Computed values

L12 TaRh3 in Pm-3m by PBEsol + SOC -> phonon cutoff energy 33 meV
ordered Hf0.25Zr0.75C in Pm-3m by PBEsol + SOC -> phonon cutoff energy 84 meV
Sr3Pd7B2 in R-3m by r2SCAN -> phonon cutoff energy 65 meV
NiRh4Zn5 in P4/mmm by r2SCAN -> phonon cutoff energy 32 meV
ordered Hf0.5Zr0.5Al2 in F-43m by r2SCAN -> phonon cutoff energy 61 meV
DyMgSn in I4/mmm by r2SCAN -> phonon cutoff energy 36 meV
ordered Zr0.25Ti0.75N in Cmmm by r2SCAN -> phonon cutoff energy 76 meV
Ag3O in P-31m by r2SCAN -> phonon cutoff energy 50 meV